DFT results

- Al2PtCo2IrMn2 (space group #115), Ru_Co defect (site 1 of 2), 1 in every 8 substituted: PET-OMat-S (machine-learned potential) ΔE_sub 0.0 eV
- MgCu2-type Al2Pu, La_Pu defect, 1 in every 16 substituted: PBEsol+D3(BJ)-ATM ΔE_sub -0.1 eV
- SrMg2PtGe (space group I4mm), Ag substituting for Mg, 1 in 10: optPBE-vdW (remark: doubtful: it includes the strain energy of another functional's geometry) ΔE_sub 0.7 eV
- beta-SiC, Pt_Si defect, 1 in every 16 substituted: r²SCAN ΔE_sub 5.3 eV
- PtCs3O4 (space group #139), N_O defect, 1 in every 16 substituted: HSE06 (remark: doubtful: the cells may differ in a second way, such as a distortion that only some of them made, so their differences needn't come from the stated change) ΔE_sub 2.6 eV
- HgCdMgTe3 (space group #8), Cu_Hg defect, 1 in every 6 substituted: r2SCAN+SOC (remark: doubtful: it includes the strain energy of another functional's geometry) ΔE_sub 0.8 eV
- CoRu3NbTi3 (space group #38), Al_Co defect, 1 in every 4 substituted: PBEsol ΔE_sub 0.1 eV
- beta-Sr2SiO4 (space group P21/c), Ru substituting for Si, 1 in 4: r2SCAN+D3(BJ) (remark: doubtful: it includes the strain energy of another functional's geometry) ΔE_sub 8.5 eV
- LuSBr (space group #59), Cl_S defect, 1 in every 8 substituted: SevenNet-l3i5+D3(BJ) (machine-learned potential) ΔE_sub 0.1 eV
- ordered W0.5Mo0.5SSe (space group #25), F_S defect (next to 1 Mo and 2 W), 1 in every 8 substituted: r2SCAN+rVV10 ΔE_sub -0.3 eV
- TiBaO3 (space group #38), As_O defect (next to 2 Ti), 1 in every 24 substituted: r2SCAN+rVV10 ΔE_sub 8.7 eV
- MoTiSTe3 (space group #156), vanadium incorporated on the Ti sublattice, 1 in every 4 substituted: rVV10 ΔE_sub 1.2 eV
- ScSbSe2Te (space group #1), Cl_Te defect (next to 2 Sb and 1 Sc), 1 in every 6 substituted: rVV10 ΔE_sub -0.5 eV
- Rh4CuZnGa2 (space group P4/mmm), Pt substituting for Cu, 1 in 4: r2SCAN+D3(BJ)-ATM ΔE_sub 0.7 eV
- Zr2InAl (space group I-4m2), V substituting for Zr (site 1 of 2), 1 in 18: r²SCAN ΔE_sub 1.3 eV
- Ga7P2Sb5 (space group Cm), Si substituting for Ga (site 1 of 7), 1 in 21: PBEsol ΔE_sub 0.9 eV
- 1T-NbS2 (space group #164), Bi_S defect, 1 in every 18 substituted: r2SCAN+rVV10 (remark: doubtful: it includes the strain energy of another functional's geometry) ΔE_sub 2.2 eV
- V2MgO4 (space group #141), Hf_V defect, 1 in every 8 substituted: PBEsol (remark: doubtful) ΔE_sub -2.3 eV
- GaTiHfC (space group #164), Si_C defect (next to 6 Ti), 1 in every 8 substituted: PET-MAD-S 1.6 (machine-learned potential) ΔE_sub 2.9 eV
- Ga3RuY (space group #221), Pb_Ga defect (14-fold site), 1 in every 18 substituted: r2SCAN+rVV10 ΔE_sub 0.0 eV
- Al3Pt2 (space group #164), Ga_Pt defect, 1 in every 18 substituted: r²SCAN (remark: doubtful) ΔE_sub 2.8 eV
- Sb2Se2Te (space group #160), P_Se defect (6-fold site), 1 in every 14 substituted: SevenNet-0+D3(BJ) (machine-learned potential) ΔE_sub 0.8 eV
- Rb2AgBr3 (space group Pnma), Pb substituting for Ag, 1 in 8: optPBE-vdW (remark: doubtful: it includes the strain energy of another functional's geometry) ΔE_sub 1.0 eV
- β-Li3TaO4 (space group C2/c), Nb substituting for Ta, 1 in 4: r²SCAN (remark: doubtful) ΔE_sub 0.7 eV